- BiGaTa2Se8 in P2, sheet, 2 layers: DFT-PBE electron affinity 4.8 eV
- diantimony triselenide in Pnma, two-dimensional (2D) nanosheet, layer number N = 1: PBE0@PBE electron affinity 3.8 eV [lab value: Sb2Se3 (Pnma): electron affinity 4.15 eV]
- BaSiN2(001) slab in Cmce, thickness t = 11.5 Å: HSE06@PBE electron affinity 1.0 eV
- LiCuBr2(100) slab in Pmn21, thickness t = 4.0 Å: DFT (LDA) electron affinity 2.6 eV
- AuInAsCl(100) slab in Pmn21, thickness t = 6.1 Å: DFT-PBE electron affinity 5.7 eV
- In3Al3SbP2As3(10-10) slab in P31m, thickness t = 6.2 Å: HSE06@PBE electron affinity 4.2 eV
- BaGa2As2(010) slab in P21/c, thickness t = 4.9 Å: HSE06@PBE electron affinity 2.7 eV
- ordered InCl0.5Br0.5 in Amm2, two-dimensional (2D) nanosheet, 3 monolayers: vdW-DF-cx (remark: doubtful) electron affinity 3.1 eV
- W2Mo3S3Se7 in Cm, sheet, 2 layers: DFT-r2SCAN (remark: doubtful) electron affinity 4.2 eV
- zirconium(IV) oxide(100) slab in P42/nmc, thickness t = 7.2 Å: DFT-PBE electron affinity 2.5 eV [lab value: ZrO2 (phase not stated): electron affinity 2.4 eV]
- Be3ZnS2Se2 in R3m, (11-20) surface, 5.4 Å film: WC electron affinity 4.4 eV
- Bi2InSbTe6 in Pm, two-dimensional (2D) nanosheet, layer number N = 1: DFT-HSE06 (remark: doubtful) electron affinity 4.7 eV
- ordered AlP0.4As0.6(11-20) slab in R3m, thickness t = 8.0 Å: PBE+D4 electron affinity 4.3 eV
- ordered HgSe0.5Te0.5(110) slab in Pmc21, thickness t = 3.9 Å: DFT-PBEsol electron affinity 4.2 eV
- LiAlO2 in P41212, (001) surface, 4.7 Å film: DFT-PBEsol electron affinity 2.6 eV
- zinc-blende indium mononitride(110) slab, thickness t = 10.6 Å: PBE+D3 electron affinity 4.8 eV [lab value: InN (P63mc): electron affinity 5.8 eV]